First-principles data

LDA predicts that BaVO3 (Pm-3m) has an atomic volume of 11.6 Å^3/atom.